Computed values

MgO, Ag$_{Mg}$ center, N↑ − N↓ equivalent to 1 μB at q = +2 and 2 μB at q = +1 by HISS (remark: such values missed their lab check) => vertical emission energy for recombination of a conduction band electron with the defect in charge state +2 5.72 eV, vertical absorption energy for exciting a valence band electron to the defect at charge +2 2.09 eV
heavily doped InGaZnO$_4$ (R3m) in which 3.1×10²¹ titanium atoms per cm³ replace 25% of the zinc atoms, Ga/Zn layer-ordered crystal, periodic neutral dopants on C$_s$ sites, pristine r2SCAN cell, no SOC by HSE06 on r2SCAN geometries (remark: not checked against measurements; another form is close in energy, and other methods may prefer it; the valence band edge is ill-defined) => energy of the lowest majority-spin VBM-derived level relative to the undoped VBM -2.032 eV, majority-spin VB edge spectral weight in the lowest split component 9 %, majority-spin VB edge shift (doped − undoped), second-lowest split level -0.935 eV, 2nd-lowest E$_v$ sublevel spectral weight (majority spin) 24 %, doping-induced shift of the third-lowest split valence-band-edge level (majority spin) -0.704 eV, majority-spin spectral weight of the third-lowest level of the split top of the valence band 9 %
β-Ga$_2$O$_3$ in C2/m, Hg$_{Ga}$ center, charge +1, spin 1, on the Ga site with 6 O at a mean 2.00 Å, about Cs symmetry, nucleus: O with 3 Ga at 1.89 to 2.13 Å and 1 Hg at 2.14 Å, 2.14 Å from the atom with the most spin by DD-PBE0 on HSE06 geometries => isotropic hyperfine parameter a for ¹⁷O -24.7 MHz, uniaxial hyperfine constant b of the oxygen-17 nucleus (A∥ = a + 2b) -23.5 MHz, ¹⁷O nuclear quadrupole coupling e²Qq/h -4.64 MHz, Voronoi spin population of the atom 0.273 electrons
MoO2(acac)2 adsorbed on Mo(110) precovered with 9.1 CO per nm², 1.75 nm² cell, acac: acetylacetonate by rev-vdW-DF2 => shortest adsorbate-surface Mo-Mo bond length 2.52 Å, smallest bond length between O of the adsorbate and Mo of the surface 2.02 Å, longest C–C bond in the adsorbed species 1.49 Å, d$_{max}$(Mo-O) within the adsorbate 2.12 Å, d$_{max}$(C-O) within the adsorbate 1.34 Å
normal C–C bond with one extra S close to the SiO$_2$/4H-SiC interface on the polar faces (model 4), distance from interface 1 1.1 Å, within 4H-SiC, (0001) Si-face in contact with SiO$_2$ by r2SCAN (remark: one site in one model; the defect moves or rebonds away from this site; not checked against measurements) => passivation reaction energy (negative if exothermic) exchanging atoms with orthorhombic S8 (Fermi level at mid-gap of 4H-SiC) 1.29 eV, passivation reaction energy (negative if exothermic) from H2S, releasing H2 (Fermi level at mid-gap of 4H-SiC) 1.57 eV
GaP, V$_{Ga}$-H$_{i}$ associate, charge -1, spin 1/2, about Cs symmetry, nucleus: P with 4 Ga at 2.36 to 2.38 Å, 3.8 Å from the atom with the most spin by HSE06 => Voronoi spin population of the atom 0.039 electrons, PAW-sphere s spin population of the atom 0.002 electrons, l = 1 component of the spin population in the atom's PAW sphere 0.024 electrons
Ge(100)-(2×1), with one SH and one H on each dimer, and every SH on the same side of the row, reaction S-H* + ZnEt2 → S-ZnEt* + C2H6 (first ligand exchange), 1.28 nm² cell by transition-state theory on r2SCAN+rVV10 (remark: this method missed its lab check on barriers) => log10[k(100 °C)/s⁻¹], starting from the adsorbed state 6.3, log10[k(200 °C)/s⁻¹], starting from the adsorbed state 7.6, log10[k(300 °C)/s⁻¹], starting from the adsorbed state 8.4, log10[k(400 °C)/s⁻¹], starting from the adsorbed state 9.0
amorphous In-Ga-Zn oxide (In:Ga:Zn = 2:1:2), O atom (bonded to 2 In, 1 Ga and 1 Zn; 3.48 Å from the defect) at an O vacancy holding one H (charge -1; as H on metal; the missing O was bonded to 3 In and 1 Zn; nearest metals In at 1.8 Å, In at 2.2 Å, Zn at 2.2 Å, In at 2.3 Å and Zn at 3.7 Å) by r2SCAN (remark: not checked against measurements; a learned potential made the glass; it may ionize in a larger cell; metals trap two of the electrons, and in HSE06 such forms are almost never as stable as charge +1; without the cell's charged background, about 0.2 eV higher per unit of positive charge; with the core hole its sign may differ) => O 1s BE shift (initial state only) vs. mean O BE of the defect-free film -0.43 eV, O 1s binding energy shift in the initial-state approximation, relative to the same atom without the defect -0.07 eV